Computed values

HSE06 on r2SCAN+rVV10 geometries predicts that polar orthorhombic ZrO2 (space group 29) with cation-site Gd at 6.25% and compensating O vacancies on 1.56% of the O sublattice (Zr30Gd2O63 SQS (one configuration), (111) film strained biaxially by +2%, collective polarization reversal, o-t-o path) (remark: not checked against measurements; the tetragonal structure is distorted) has a switching barrier of 14.2 meV per formula unit.